We ran DFT-PBEsol on a 6-atom Ag cluster on bare RuAl(110) (lowest flat-lying form) and found that its minimum Ag–Ag distance within the cluster is 2.84 Å, its shortest distance to a surface Ru atom is 2.63 Å, its Q_Bader of the cluster is -1.03 e, its cluster-projected net spin moment, Hirshfeld scheme is 0.0 μB and its energy to detach the cluster from the support with its shape held frozen (positive if bound) is 9.34 eV.